First-principles data

Crystal & Symmetry & Case & Method & Remark & K_0 [GPa] \\
\hline
WSiO4 & I-4m2 & - & PBE & - & 68 \\
Cu2As2O7 & C2 & - & SevenNet-l3i5 (machine-learned potential) & not the ground state & 56 \\
InGaPAs & R3m & fixed InGaPSb cell & PBE+D3(BJ) & - & 37 \\
ReSTe & F-43m & - & PET-MAD-S 1.6 (machine-learned potential) & - & 79 \\
Mg2Zn5O7 & R3m & - & rigid-ion Morse (force field) & - & 142 \\
AgScF4 & R-3m & - & SevenNet-l3i5 (machine-learned potential) & - & 72 \\
PtZnAl2 & P-3m1 & - & PET-OMAD-S (machine-learned potential) & - & 75 \\
TaNb & Pm-3m & - & MACE-MPA-0 (machine-learned potential) & - & 174 \\